Task: estimate the PBE0-D3(BJ) result for gaseous Pt(acac)2 (acac: acetylacetonato).
Answer: d_Pt-O (central atom-ligand bond) 1.976 angstrom, IAO atomic charge at the Pt center 0.84 e and Bader charge of the central Pt atom 1.01 e

Q: What does HSE06 give for Ga on Si's site next to interstitial Fe in diamond cubic Si (space group Fd-3m) (charge 0, spin 3/2, about C3v symmetry, nucleus: Si with 4 Si at 2.34 to 2.39 Å and 1 Fe at 2.45 Å, 2.45 Å from the atom with the most spin, mean of 3 alike) (remark: the isotropic part lacks core polarization)?
A: The ²⁹Si a_iso is -2.19 MHz and the ²⁹Si dipolar hyperfine coupling T (A∥ = a_iso + 2T) is 0.99 MHz.

Task: estimate the RPBE at r2SCAN's lattice result for a C dopant on a Si site next to a C dopant on a Si site in beta-Si3N4 (charge -2, Cs symmetry, local vibrational mode: the highest of 3 found about its light atoms, shared by the defect's C and C) (remark: further local modes may be missing).
Answer: ω_harm (84-site cell, 1 k-point) 1220 cm^-1

Q: What does PBEsol give for wurtzite AlN with Ca on 4.17% of the cation sites and V on 2.08% of the cation sites (stress-free, one quasi-random Al45Ca2VN48 cell) (remark: not checked against measurements)?
A: The cell length a is 3.143 angstrom and the c-axis length is 5.008 angstrom.

Task: estimate the rev-vdW-DF2//r2SCAN+rVV10 result for an inhibitor layer of ethanol (bound by EtOH + OH* → C2H5O* + H2O) on amorphous TiO2 with 4.1 OH per nm² (1.46 nm² cell) (remark: r2SCAN+rVV10 missed its lab check on layers' densities and losses; one patch of a glass that a learned potential made; sensitive to the site).
Answer: differential adsorption reaction energy per molecule, 0 → 0.7 molecules/nm² (negative = exothermic) -0.41 eV, differential adsorption reaction energy per molecule, 0.7 → 1.4 molecules/nm² (negative = exothermic) -0.32 eV, differential adsorption reaction energy per molecule, 1.4 → 2 molecules/nm² (negative = exothermic) -0.22 eV, differential adsorption reaction energy per molecule, 2 → 2.7 molecules/nm² (negative = exothermic) -0.02 eV, differential adsorption reaction energy per molecule, 2.7 → 3.4 molecules/nm² (negative = exothermic) -0.03 eV and differential adsorption reaction energy per molecule, 3.4 → 4.1 molecules/nm² (negative = exothermic) 0.12 eV

Task: estimate the r2SCAN-D4/SMD//B3LYP-D4 with 12 explicit outer waters result for [ZnCl(H2O)5]⁺(aq) ⇌ [ZnCl(OH)(H2O)2](aq) + 2 H2O + H⁺(aq) (remark: the same calculation in ωB97M-V/SMD missed its lab check; the method's mean absolute error on like measurements is 2.6 log units).
Answer: −log K_a at 25 °C 4.9

Task: estimate the r²SCAN result for a H dopant on an O site in rhombohedral TiBaO3.
Answer: nearest-neighbor H-Ti distance (charge state +1) 2.14 angstrom and off-center displacement of H (charge state +1) 0.03 angstrom

Q: What does rev-vdW-DF2 give for CH3C(CH3)O adsorbed on Co(0001) (remark: this method missed its lab check)?
A: The surface binding energy of the adsorbate, E_b (negative if bound) is -0.92 eV and the formation energy w.r.t. CH4(g) + H2O(g) + H2(g) is 1.95 eV.

Q: What does PBEsol on HSE06+D3(BJ) geometries give for interstitial H (charge +1; 5.9 Å into the amorphous HfO2 from the interface; nearest its centre are H at 0.0 Å, O at 1.0 Å and O at 1.9 Å) in a stack of non-crystalline HfO2 on top of a single MoS2 monolayer (remark: atoms' shifts narrowly missed their lab check; one small model of the interface)?
A: The initial-state O 1s BE with the defect minus that without it, for one atom 1.0 Å from the defect center is 1.24 eV, the initial-state O 1s BE with the defect minus that without it, for one atom 1.9 Å from the defect center is 0.25 eV, the initial-state O 1s BE with the defect minus that without it, for one atom 2.3 Å from the defect center is 0.11 eV, the mean defect-induced chemical shift of the hafnium 4f binding energy (initial state, 2 atoms at 2.6 Å from the defect centre) is 0.45 eV, the initial-state O 1s BE with the defect minus that without it, for one atom 2.7 Å from the defect center is 0.15 eV and the initial-state O 1s BE with the defect minus that without it, for one atom 2.8 Å from the defect center is 0.10 eV.

Q: What does r²SCAN give for Cl substituting for Ti at the coincidence interface of C54 TiSi2(001) with bcc Ta(110) (substituting for Ti 0.3 Å from the interface plane, one solute atom per 1.18 nm², matched at 6:15 surface cells, rotated by 10.7°, Ta strained by 1.6% and 0.2%, with a the shortest axis and c the longest) (remark: not checked against measurements; an idealized interface, with no sites tried inside the Ta)?
A: The bulk-to-segregation-site energy difference for the solute, substitutional in bulk TiSi2 as reference (negative = exothermic segregation) is -2.32 eV.

Q: What does LDA on r2SCAN geometries give for slip by 1/6[11-2] on the (111) plane in indium arsenide InAs (space group F-43m) (glide set, electron-doped to 2×10²⁰ e⁻/cm³) (remark: not checked against measurements)?
A: The γ_usf with in-plane atomic positions held fixed and relaxation along the plane normal is 1099 mJ/m² and the γ-surface energy at the full slip vector, atoms relaxed only perpendicular to the slip plane is 38.3 mJ/m².

Task: estimate the r²SCAN result for interstitial N at the coincidence interface of tetragonal MoSi2(110) with Ru(0001) (most stable site, 1 solute atom per 1.24 nm² of interface area, commensurate at 7:19 surface cells, rotation 4.2°, ε(Ru) = 1.6% and 1.3%) (remark: an idealized interface, with no sites tried inside the Ru).
Answer: closest N-Si separation at the solute atom 1.92 angstrom, closest N-Ru separation at the solute atom 1.93 angstrom, closest N-Mo separation at the solute atom 2.06 angstrom, q_Bader of the N solute -1.42 e and V_Voronoi of the N solute 8.8 Å3

Task: estimate the PBEsol result for tetragonal (P42/nmc) ZrO2 with La on 12.5% of the cation sites and compensating vacancies on 3.12% of the O sites, with the dopants filling adjacent cation planes in turn, normal to the polar phase's a axis (variable-cell relaxation to zero stress, Zr28La4O62 supercell) (remark: not checked against measurements; the tetragonal cell is distorted, and is tetragonal only on average).
Answer: smallest of the three pseudocubic lattice parameters 5.143 angstrom, median of the three pseudocubic lattice parameters 5.186 angstrom and maximum pseudocubic lattice parameter 5.190 angstrom

Task: estimate the HSE06-D3(BJ)//r2SCAN+rVV10 result for the reaction Cl* + Si2H6 → SiH3* + SiH3Cl on Si0.5Ge0.5(100)-(2×1):Cl (1 Cl per dimer atom) (surface cell area 1.22 nm²) (remark: not checked against measurements; one random arrangement of the alloy).
Answer: energy change of reaction from isolated reactants to adsorbed products -0.79 eV, energy of the separated products relative to the separated reactants -0.73 eV and product desorption energy 0.06 eV

Q: What does r2SCAN+rVV10 give for the Sc-for-Al and O-for-N co-substitution pair at the (11-20) 180° domain wall of wurtzite-structure AlN (armchair IDB, pair at (0.333, 0.667, 0) and (0.333, 0.667, -0.5) of nonpolar parent cell, total charge +1, DW area 107 Å²/pair)?
A: The d_min(Sc) at the lowest-energy domain-wall site is 1.99 angstrom, the Bader charge of Sc at its most stable site at the domain wall is 1.90 e, the d_min(O) at the lowest-energy domain-wall site is 1.88 angstrom, the Bader charge of O at its most stable site at the domain wall is -1.74 e, the shortest Sc bond length in the preferred domain is 2.01 angstrom and the QTAIM (Bader) net charge of Sc in its favored domain is 1.90 e.

Task: estimate the PBEsol (partly with r2SCAN force constants) + T-matrix and Boltzmann transport result for a Hf dopant on a Ga site in zinc indium gallium oxide ZnInGaO4 (space group R3m) (ordered host, 1×10²⁰ defects per cm³ in charge state +1, excluding free-carrier scattering) (remark: the same calculation in r2SCAN missed its lab check on dopants that give free carriers; the defect's scattering is probably a little low; the real, disordered material conducts heat much less well).
Answer: mean phonon-defect scattering rate at 0.5 THz (force-constant perturbation only) 0.0046 ns⁻¹, mean phonon-defect scattering rate at 1 THz (force-constant perturbation only) 0.070 ns⁻¹, mean phonon-defect scattering rate at 1.5 THz (force-constant perturbation only) 0.35 ns⁻¹, mean phonon-defect scattering rate at 2 THz (force-constant perturbation only) 1.3 ns⁻¹, mean phonon-defect scattering rate at 3 THz (force-constant perturbation only) 25 ns⁻¹ and mean phonon-defect scattering rate at 4 THz (force-constant perturbation only) 33 ns⁻¹